Simulation summary

| Formula | Space group | Method | Remark | D_calc [g/cm³] | a-axis length [Å] | Unit-cell edge length b [Å] | Conventional unit-cell parameter β [degrees] |
|---|---|---|---|---|---|---|---|
| C21H12OSe2 | P2/c | r2SCAN+D3(BJ) | doubtful: the cells may differ in a second way, such as a distortion that only some of them made, so their differences needn't come from the stated change | 1.909 | 16.04 | 6.486 | 100.4 |